Simulation summary

Compound	Symmetry	Case	Theory	Energy relative to the unstrained cell [meV/atom]	Mean in-plane stress, positive in tension [GPa]
GaInN₃Sc	Cm	under biaxial strain of +0.8% in the (100) plane	PBEsol	1.174	1.978